First-principles data

Crystal  Space group  Functional  Remark  E_f [eV atom⁻¹]
ZnMgGeSe4  No. 82  WC  -  -0.62
MoBiAs  C2/m  PBEsol  -  0.13
Sn2TeSe6  P-31m  MS0  doubtful: it includes the strain energy of another functional's geometry  -0.21
Rh2HfSc  No. 225  SevenNet-l3i5 (machine-learned potential)  -  -0.98
Pt2Ge3SeTe4  No. 44  PBEsol  -  -0.11
VPtSSe3  Pm  r2SCAN+D3(BJ)  -  -0.64
ordered Al2Hf0.5Ti0.5O5  No. 38  SevenNet-l3i5 (machine-learned potential)  -  -3.08
Al3ZnLa  No. 119  HSE06  -  -0.45
B3AlPSb3  No. 160  HSE06  -  0.32
BiGeTe2  No. 166  r2SCAN  -  0.01
ordered CdS0.8Te0.2  No. 119  HSE06  -  -0.73
MoV3Se2Te6  No. 156  HSE06  doubtful: it includes the strain energy of another functional's geometry  -0.52
InRh7  No. 225  r2SCAN  -  -0.10
ordered Zr2Ge0.5Si0.5  No. 97  BLYP  doubtful: it includes the strain energy of another functional's geometry  -0.60
NbHf2C3  No. 164  RPA@r2SCAN  -  -0.94
Ga3PtLa2  No. 44  r2SCAN  -  -0.94
Co4AgRuAl4  P2/m  SevenNet-0 (machine-learned potential)  -  -0.13
TlIrBe4  No. 216  MS0  -  -0.03
CaSiO2S  No. 99  r2SCAN  -  -2.44
Zn3Cd2MgO6  No. 156  PBEsol  -  -1.48
Hg2OTe  No. 8  LDA  doubtful: it includes the strain energy of another functional's geometry  -0.21
GaZnAuSe3  No. 8  PBEsol  -  -0.40
RhAuO2  No. 194  r2SCAN  -  -0.66
AlCuI4  No. 82  PET-OMAD-S+D3(BJ) (machine-learned potential)  -  -0.76